{"compound": "IrRu2Ti3", "space_group": "I4/mmm, No. 139", "system": "I4/mmm ordered phase, 56% dissimilar pairs", "method": "PET-MAD-S 1.6 (machine-learned potential)", "ΔE_f [eV per atom]": -0.9}